Crystal; Symmetry; Theory; Remark; Result
triclinic Nb4 O12 Sr1 V1; P1, #1; Boltzmann equation in r²SCAN+U; without scattering by spins; "lattice thermal conductivity anisotropy κ_max/κ_min at room temperature (r2SCAN+U, BTE) 1.56; smallest principal value of the lattice thermal conductivity tensor at room temperature from the Boltzmann transport equation with r²SCAN+U 2.60 W/(m·K); r2SCAN+U BTE lattice thermal conductivity κ_lat at room temperature, averaged over x, y and z 3.43 W/(m·K)"
monoclinic Mg5 O6 V1; C2/m, #12; Boltzmann equation in r²SCAN+U; without scattering by spins; "lattice thermal conductivity anisotropy κ_max/κ_min at room temperature (r2SCAN+U, BTE) 1.18; lattice thermal conductivity along the least conductive direction at room temperature (r2SCAN+U) 28.6 W/(m·K); r2SCAN+U BTE lattice thermal conductivity κ_lat at room temperature, averaged over x, y and z 30.85 W/(m·K)"
calcite-type VBO₃; -; Boltzmann equation in r²SCAN+U; without scattering by spins; "lattice thermal conductivity anisotropy κ_max/κ_min at room temperature (r2SCAN+U, BTE) 1.04; smallest principal value of the lattice thermal conductivity tensor at room temperature from the Boltzmann transport equation with r²SCAN+U 31.18 W/(m·K); r2SCAN+U BTE lattice thermal conductivity κ_lat at room temperature, averaged over x, y and z 32.11 W/(m·K)"
rhombohedral C2 Cr1 Li1 O6; R-3, #148; Boltzmann equation in r²SCAN+U; without scattering by spins; "lattice thermal conductivity anisotropy κ_max/κ_min at room temperature (r2SCAN+U, BTE) 3.23; smallest principal value of the lattice thermal conductivity tensor at room temperature from the Boltzmann transport equation with r²SCAN+U 4.11 W/(m·K); r2SCAN+U BTE lattice thermal conductivity κ_lat at room temperature, averaged over x, y and z 10.22 W/(m·K); average lattice thermal conductivity at room temperature for a grain size of 20 nm (r2SCAN+U) 5.02 W/(m·K)"